Calculated properties

Formula & Symmetry & Case & Method & WF [eV] \\
\hline
Co3Ga2Ge & Cmmm & (130) surface, ending in half a plane of Ga2Ge over 3 Co & r2SCAN & 4.44 \\